formula & space group & method & bulk modulus [GPa] \\
\hline
Sr2Pt3O8 & C2/m & r2SCAN meta-GGA & 125 \\
Ni$_2$PtSb$_6$ & P$\bar{3}$1m, No. 162 & r2SCAN meta-GGA & 101 \\
Th5Pb4 & P63/mcm & r2SCAN meta-GGA & 76 \\
Rb$_2$Na$_4$Co$_2$O$_5$ & P4$_2$/mnm, No. 136 & r2SCAN+U & 47 \\